First-principles data

pristine (-111) facet of m-HfO2, surface O atom (bonded to 2 Hf, and to Hf of the adsorbate; 0.1 Å above the adsorbate-free surface's top heavy atom) beside intact adsorbed HfCp(NMe2)3, coverage 0.76 per nm² by r2SCAN+rVV10 -> shortest bond length O-Hf 2.06 Å, longest bond length O-Hf 2.18 Å, bond length O-Hf (to the adsorbate) 2.16 Å